Calculated properties

Compound & Space group & Case & Theory & Remark & Result \\
\hline
MgIBr & P-3m1 & - & r2SCAN & - & net magnetization 0.00 μB/atom \\
Na3TcO5 & P4/nmm & - & HSE06 & - & calculated min. direct gap 2.94 eV \\
TlCu3Se2 & C2/m & element: Cu, temperature: 600, vacancies: 0 & PET-MAD, by classical dynamics & the mean slope of a curved Arrhenius plot & activation energy for Cu diffusion in the perfect crystal from MD with a universal potential 0.49 eV \\
CaHgO2 & R-3m & - & r2SCAN & - & density ρ 6.56 g/cm3; signed distance to the hull of all other phases (positive above) -110 meV atom⁻¹; energy of cohesion 3.98 eV/atom \\